DFT results

amorphous InZnO_x (In/Zn = 1/3), Zn atom (with a share of the trapped electrons; neighbours O at 1.85, 1.89 and 2.04 Å; nearest metal Zn at 2.61 Å; 1.92 Å from the defect) at an O vacancy (charge 0; the missing O was bonded to 1 In and 3 Zn; nearest metals Zn at 1.7 Å, In at 1.9 Å, Zn at 1.9 Å, Zn at 2.2 Å and Zn at 3.0 Å) by DFT-r2SCAN (remark: such values missed their lab check; a learned potential made the glass; it may ionize in a larger cell; the sign means little, as η is near 1) → nuclear quadrupole coupling constant C_Q of ⁶⁷Zn 38.4 MHz, quadrupolar asymmetry parameter η_Q 0.98
am-Ga2O3, Ga atom (bonded to 4 O; 2.68 Å from the defect) at interstitial H (charge +1; as a hydroxyl; nearest metals Ga at 2.4 Å, Ga at 2.4 Å, Ga at 2.7 Å, Ga at 2.7 Å and Ga at 2.7 Å) by HSE06 on r2SCAN geometries (remark: such values missed their lab check; a learned potential made the glass) → quadrupole interaction constant C_Q of the ⁷¹Ga nucleus -12.4 MHz
SiO2 (amorphous, dried, strained exposed Si, 1.4 free OH/nm²), reaction MoOCl4 → MoOCl4* (with its Mo=O added across a bond of the surface's Si, which opens), in-plane cell area 1.45 nm² by optB88-vdW//r2SCAN+rVV10 (remark: not checked against measurements; one patch of a glass that a learned potential made; the slab has a lower form) → adsorbed-product state energy with respect to the isolated reactants -1.63 eV
monoclinic hafnium dioxide, substitutional N impurity at the O site (N_O), charge +2, spin 1/2, on the O site with 3 Hf at a mean 2.08 Å, about C1 symmetry, nucleus: O with 3 Hf at 2.06 to 2.15 Å, 2.6 Å from the atom with the most spin by DFT-HSE06 (remark: the sign means little, as η is near 1) → ¹⁷O quadrupole coupling constant 0.81 MHz, electric field gradient asymmetry parameter 0.95
am-InGaZnO4, Ga atom (bonded to 5 O; 3.77 Å from the defect) at an O vacancy (charge +2; the missing O was bonded to 1 Ga and 2 Zn; nearest metals Zn at 2.3 Å, Zn at 3.0 Å, Ga at 3.4 Å, Zn at 3.5 Å and Ga at 3.6 Å) by DFT-r2SCAN (remark: such values missed their lab check; a learned potential made the glass; includes a lasting rearrangement of the glass) → quadrupole interaction constant C_Q of the ⁷¹Ga nucleus 12.8 MHz, quadrupolar asymmetry parameter η_Q 0.53
SiO2 on Si(001) (model 2), Si atom (bonded to 1 O at 1.65 Å and 3 Si at 2.32 to 2.39 Å; 1.7 Å from the defect's centre; 1.2 Å into the Si from the interface) at an O vacancy with added H (charge 0; spin moment 1 μB; 1.1 Å into the Si from the interface) in a stack by HSE06 ΔSCF (remark: atoms' shifts narrowly missed their lab check; one small model of the interface; the mean of any spin-split line; the passivant doesn't stay bonded at the defect; the frozen core made Si's shifts 12% too large in test molecules) → Si 2p binding energy minus its mean over interior atoms of the silicon without the defect 0.90 eV
(2×1) phase of H-capped Si(001), reaction GeH3(g) + H* → GeH4(g) (abstraction by a radical) at a surface Si atom, A_cell = 2.36 nm² by r2SCAN+rVV10 (remark: its k-points omit Γ, so the gap may be too wide) → position of the reacted slab's lowest empty electronic state relative to E_vac after release of any product gas -3.89 eV
copper dialuminide (CuAl2) in I4/mcm, native Al interstitial (Al_i), after kicking one copper atom out of its site by RPBE + dilute-defect thermodynamics (remark: not checked against measurements) → low-temperature effective formation energy at exact stoichiometry 1.30 eV
clean TiN(100), reaction Mo(C6H6)2 → C12H11Mo* + H* (by C-H scission, on the surface's metal atoms) at a full inhibitor layer of bis(dimethylamino)dimethylsilane (bound by SiMe2(NMe2)2 → SiC4H12N* + C2H6N*; 1.1 per nm²), supercell area 1.78 nm², p_gas = 10 Pa by transition-state theory on rev-vdW-DF2//r2SCAN+rVV10 (remark: not checked against measurements; from a constrained structure, not a true saddle; with estimated vibrations) → common logarithm of the rate coefficient for the reverse process (per second) at 250 °C 10.6
clean alpha-phase Al2O3(0001) substrate after WF6 adsorption, molecularly adsorbed at 0.73 per nm² by r2SCAN+rVV10 (remark: partly dissociated, with a bond stretched by over 18%; at best metastable, as a reacted form is lower in r2SCAN+rVV10; a bond of the surface opens) → Bader net charge on the adsorbed molecule or its fragments -0.55 e, VL shift upon adsorption 0.65 eV
3C-SiC in F-43m, Se on C's site, charge +2, no free-carrier scattering, 1e20 defects/cm³ by HSE06 (partly with r2SCAN force constants) + T-matrix and Boltzmann transport (remark: the same calculation in r2SCAN missed its lab check on dopants that give free carriers; the defect's scattering is probably a little low; may not be converged in the phonon mesh) → phonon thermal conductivity degradation (T = 300 K) 59 %, 1/κ_defective − 1/κ_pristine at 300 K 2.7 m K/kW
clean Ir(111) surface, surface Ir atom (bonded to 9 Ir, and to B of the adsorbate; 0.1 Å above the adsorbate-free surface's top heavy atom; one of 2 alike) beside the adsorbed product of the step BCl3 → BCl2* + Cl*, coverage = 0.98/nm2 by PBEsol ΔSCF on r2SCAN+rVV10 geometries (remark: its lab check passed, but had no case like this; the product may have lower forms) → Fermi-referenced Ir 4f7/2 XPS binding energy calibrated to a single measured peak 60.31 eV, ΔE_B(Ir 4f7/2) relative to the substrate line -0.50 eV
amorphous Si3N4, surface groups: 4.3 NH2/nm² + 4.3 NH/nm², reaction [C4H7O2]* + HfCp(NMe2)3 → NMe2* + [C4H7O2]Hf(C5H5)(NMe2)2 (HfCp(NMe2)3 = (cyclopentadienyl)tris(dimethylamido)hafnium) at a full inhibitor layer of butanoic acid (bound by nPrCOOH + NH2* → C4H7O2* + NH3; 4.3 per nm²), in-plane cell area 1.16 nm² by ωB97M-V//r2SCAN+rVV10 (remark: not checked against measurements; from a constrained structure, not a true saddle; its edge-sharing tetrahedra may be unusually reactive; one patch of a glass that a learned potential made; the slab has a lower form) → ΔE‡ relative to the separated reactants 5.46 eV, E_a from the adsorbed state 6.48 eV
gaseous Htfac, name: trifluoroacetylacetone (enol) by r2SCAN-D4//ωB97X-D3(BJ) (remark: not checked against measurements) → ionization energy (adiabatic, cation rearranged) 9.23 eV, EA_v 0.33 eV, vertical electron detachment energy of the anion 1.23 eV
clean Mo(110) surface, (diisopropylamino)silane adsorbed on a full inhibitor layer of (dimethylamino)trimethylsilane (bound by SiMe3(NMe2) → SiC5H14N* + ½ H2; 2.0 per nm²), less one molecule per cell,, in-plane cell area 1.54 nm² by rev-vdW-DF2//r2SCAN+rVV10 (remark: not checked against measurements) → E_ads of the molecule (negative = bound) -3.11 eV
gaseous MoCl3(NCMe)2⁺, triplet, cation of: bis(acetonitrile)trichloromolybdenum by ωB97X-D3(BJ) → ZPVE 2.711 eV